At the DFT (r2SCAN) level, an O atom (bonded to 1 Ga and 2 Zn at 1.84 to 1.91 Å) in amorphous phase of InGaZnO4 (3 K/ps quench) (undefected host, quenched structure no. 4) (remark: such values missed their lab check; a learned potential made the glass) shows a ¹⁷O C_Q of 5.82 MHz and an electric-field-gradient (EFG) asymmetry η of 0.44.